With r2SCAN on HSE06 geometries, we obtain for N on the B site adjacent to B on the N site (N_B–B_N) in hexagonal BN (at the measured lattice, charge +1, spin 1/2, about Cs symmetry, nucleus: B with 3 N at 1.44 to 1.54 Å, 1.54 Å from the atom with the most spin) a CQ(¹¹B) of 3.22 MHz and a spin density integrated over the atom's Voronoi cell of -0.001 electrons.